Simulation summary

We ran r²SCAN on AlGeTe3 (space group P21/m) (on the lattice of InGeTe3) and found that its density of states within about 0.2 eV of the Fermi level is 0.342 states/eV per atom.
When Mo5Ni2 intermetallic (space group C2/m, monoclinic) (under 6 GPa) is calculated with r²SCAN, the density of states within about 0.2 eV of the Fermi level is 0.764 states/eV per atom.
We ran r²SCAN on CaCoSb2 (space group P4/nmm) (at 6 GPa) and found that its density of states within about 0.2 eV of the Fermi level is 0.505 states/eV per atom, its spin polarisation near the Fermi level is -2.41 % and its largest spin moment on one atom is 0.876 μB.
We ran r²SCAN on cesium chromium bromide (Cs2CrBr6) (space group Fm-3m, cubic) (ε_[110] = +2%, uniaxial) and found that its density of states within about 0.2 eV of the Fermi level is 1.604 states/eV per atom, its spin polarisation near the Fermi level is 50.01 %, its largest spin moment on one atom is 2.900 μB, its energy relative to the unstrained cell is 0.269 meV/atom and its uniaxial stress, positive in tension is 0.189 GPa.
When CrPt5 intermetallic (space group P4/mmm, tetragonal) is calculated with PBEsol, the density of states within about 0.2 eV of the Fermi level is 1.239 states/eV per atom, the spin polarisation near the Fermi level is 4.47 %, the shear modulus (Hill average) is 99.80 GPa, the Young's modulus (Hill average) is 268.3 GPa, the elastic constant C11 is 506.4 GPa and the elastic constant C12 is 151.6 GPa.
We ran PBEsol+SOC on PuGa2 (space group P6/mmm) (+2.25% biaxial strain in the (11-20) plane) and found that its density of states within about 0.2 eV of the Fermi level is 1.999 states/eV per atom, its largest spin moment on one atom is 4.745 μB and its largest orbital moment on one atom, in size is 2.340 μB.
When Zr2MnHg (space group P4/mmm) (at 7.5 GPa) is calculated with PBEsol, the density of states within about 0.2 eV of the Fermi level is 0.821 states/eV per atom and the mean Fermi velocity is 3.295 10⁵ m/s.
We ran r2SCAN-L on FePdAl2 intermetallic (space group P4/mmm, tetragonal) and found that its density of states within about 0.2 eV of the Fermi level is 0.239 states/eV per atom and its mean Fermi velocity is 5.591 10⁵ m/s.
We ran PBEsol on Ti3Pd5 intermetallic (space group P4/mmm, tetragonal) (under 5 GPa) and found that its density of states within about 0.2 eV of the Fermi level is 0.651 states/eV per atom.
We ran PBEsol on ZrVMoGa4 (space group I-4m2) and found that its density of states within about 0.2 eV of the Fermi level is 0.557 states/eV per atom.
When RuAgCo (space group P3m1) is calculated with TM, the density of states within about 0.2 eV of the Fermi level is 0.850 states/eV per atom, the spin polarisation near the Fermi level is -18.33 % and the largest spin moment on one atom is 1.870 μB.
We ran optB88-vdW on ZrTiSe2Te2 (space group P3m1) and found that its density of states within about 0.2 eV of the Fermi level is 0.310 states/eV per atom.